formula  symmetry  system  theory  remark  isotropic ¹³⁹La hyperfine coupling a [MHz]  axial ¹³⁹La hyperfine coupling b (A∥ = a + 2b) [MHz]
hexagonal La2O3  P-3m1  F on O's site next to Zr on La's site, charge -1, spin 1/2, on the O site with 6 La at a mean 2.73 Å, about C1 symmetry, nucleus: La with 7 O at 2.31 to 2.74 Å, 3.85 Å from the atom with the most spin  PBEsol on HSE06 geometries  the cell is far too small for this state; the isotropic part lacks core polarization  24.1  -0.39